{"formula": "AlInSi2Te6", "sg": "P312", "xc": "MACE-MPA-0+D3(BJ) (machine-learned potential)", "shear modulus (VRH average) [GPa]": 16.26, "isotropic Young's modulus in the Voigt–Reuss–Hill (VRH) scheme [GPa]": 42.11, "elastic stiffness coefficient c11 [GPa]": 81.76, "elastic stiffness coefficient c12 [GPa]": 31.43, "elastic stiffness coefficient c13 [GPa]": 13.46, "elastic stiffness coefficient c33 [GPa]": 46.13}
{"formula": "Cd2SiO4", "sg": "I4/mmm", "case": "constrained to the Ca2SiO4 lattice", "xc": "MACE-MPA-0 (machine-learned potential)", "shear modulus (VRH average) [GPa]": 68.50, "isotropic Young's modulus in the Voigt–Reuss–Hill (VRH) scheme [GPa]": 180.0, "elastic stiffness coefficient c11 [GPa]": 216.9, "elastic stiffness coefficient c12 [GPa]": 115.4, "elastic stiffness coefficient c13 [GPa]": 136.6, "elastic stiffness coefficient c33 [GPa]": 253.4}
{"formula": "TlSe-type TlInS2", "xc": "r²SCAN", "shear modulus (VRH average) [GPa]": 14.33, "isotropic Young's modulus in the Voigt–Reuss–Hill (VRH) scheme [GPa]": 37.33, "elastic stiffness coefficient c11 [GPa]": 50.10, "elastic stiffness coefficient c12 [GPa]": 16.25, "elastic stiffness coefficient c13 [GPa]": 15.57}
{"formula": "Cs2TlBr3", "sg": "Immm", "xc": "vdW-DF2", "shear modulus (VRH average) [GPa]": 6.52, "isotropic Young's modulus in the Voigt–Reuss–Hill (VRH) scheme [GPa]": 17.29, "Hill-averaged Poisson ratio": 0.326, "longitudinal sound velocity vl (polycrystalline) [km s⁻¹]": 2.443, "transverse acoustic velocity vT in polycrystalline form [km s⁻¹]": 1.241}
{"formula": "La2Mo2C3", "sg": "C2/m", "xc": "PET-MAD-S 1.6 (machine-learned potential)", "shear modulus (VRH average) [GPa]": 57.53, "isotropic Young's modulus in the Voigt–Reuss–Hill (VRH) scheme [GPa]": 146.9, "Hill-averaged Poisson ratio": 0.277, "longitudinal sound velocity vl (polycrystalline) [km s⁻¹]": 5.075, "transverse acoustic velocity vT in polycrystalline form [km s⁻¹]": 2.818, "Debye temperature (elastic) [K]": 366.6}
{"formula": "NaCl-type InP", "xc": "MACE-MPA-0 (machine-learned potential)", "shear modulus (VRH average) [GPa]": 36.61, "isotropic Young's modulus in the Voigt–Reuss–Hill (VRH) scheme [GPa]": 95.51, "elastic stiffness coefficient c11 [GPa]": 146.0, "elastic stiffness coefficient c12 [GPa]": 49.00, "elastic stiffness coefficient c44 [GPa]": 30.30, "Hill-averaged Poisson ratio": 0.304, "observed": "InP (F-43m): shear modulus = 34 GPa, Young's modulus = 89 GPa; InP (zincblende, F-43m): Poisson's ratio = 0.37 (single crystal, 300 K, stress and strain within (111) plane, derived from measured elastic constants, ultrasound velocity)"}
{"formula": "Hf2V7C6", "sg": "P1", "xc": "PET-OMAD-S (machine-learned potential)", "shear modulus (VRH average) [GPa]": 111.5, "isotropic Young's modulus in the Voigt–Reuss–Hill (VRH) scheme [GPa]": 283.9, "Hill-averaged Poisson ratio": 0.273, "longitudinal sound velocity vl (polycrystalline) [km s⁻¹]": 6.680, "transverse acoustic velocity vT in polycrystalline form [km s⁻¹]": 3.734, "Debye temperature (elastic) [K]": 558.6}
{"formula": "Mg2ScPt9", "sg": "R-3m", "xc": "MACE-MPA-0 (machine-learned potential)", "shear modulus (VRH average) [GPa]": 27.20, "isotropic Young's modulus in the Voigt–Reuss–Hill (VRH) scheme [GPa]": 77.52, "elastic stiffness coefficient c11 [GPa]": 252.7, "elastic stiffness coefficient c12 [GPa]": 143.9, "elastic stiffness coefficient c13 [GPa]": 117.3, "elastic stiffness coefficient c33 [GPa]": 292.2}